| compound | symmetry | case | method | surface energy [J/m^2] |
|---|---|---|---|---|
| Au8Zn2Sn(001) surface | C2/m, monoclinic | 12.8-Å-thick slab | r²SCAN | 0.92 |